{"compound": "Ru3IrSb9Te3", "space_group": "R3", "system": "temperature: 300, grain: 50", "method": "Boltzmann equation in PBEsol", "mean lattice thermal conductivity at 300 K by the Boltzmann equation in PBEsol [W/(m K)]": 12.29, "lattice thermal conductivity in its worst direction at 300 K by the Boltzmann equation in PBEsol [W/(m K)]": 12.15, "ratio of the best direction's lattice thermal conductivity to the worst's at 300 K by the Boltzmann equation in PBEsol": 1.03, "mean width of the phonons, as a share of their frequency, at 300 K by the Boltzmann equation in PBEsol [%]": 0.27, "share of the lattice thermal conductivity that is tunnelling between modes at 300 K by the Boltzmann equation in PBEsol [%]": 0.77, "mean lattice thermal conductivity in grains of 50 nm at 300 K by the Boltzmann equation in PBEsol [W/(m K)]": 3.45}